Simulation summary

With HSE06 on r²SCAN geometries, we obtain for a Ga atom (bonded to 4 O at 1.82 to 1.86 Å) in amorphous Ga-Zn oxide (Ga:Zn = 5:1) (defect-free, quenched sample 7) (remark: such values missed their lab check; a learned potential made the glass) a NQCC C_Q for Ga-71 of -9.9 MHz.
With HSE06 on r²SCAN geometries, we obtain for a Ga atom (bonded to 5 O; 3.27 Å from the defect) at interstitial H (charge -1; as H on metal; nearest metals Ga at 1.6 Å, In at 2.3 Å, Ga at 3.0 Å, In at 3.1 Å and Ga at 3.2 Å) in a-InGaO (In:Ga = 1:5) (remark: such values missed their lab check; a learned potential made the glass; usually not the lowest form at this charge; the sign means little, as η is near 1) a NQCC C_Q for Ga-71 of 10.7 MHz.